{"formula": "tetragonal CaCl2O8", "sg": "P-42m, no. 111", "lab value": "CaCl2O8 (Pbca): formation enthalpy -176.09 kcal/mol (298 K)", "xc": "r2SCAN", "formation energy [eV/atom]": -0.65}